Simulation summary

amorphous InGaZnO4 of low density (4.75 g/cm³), O atom (bonded to 3 In and 1 Zn; 3.35 Å from the defect) at an O vacancy (charge +2; the missing O was bonded to 3 In; nearest metals In at 2.2 Å, In at 2.3 Å, In at 2.6 Å, Ga at 3.3 Å and Zn at 3.7 Å)
functional: r2SCAN meta-GGA
remark: such values missed their lab check; a learned potential made the glass; includes a lasting rearrangement of the glass
¹⁷O C_Q: 2.21 MHz
η (EFG): 0.73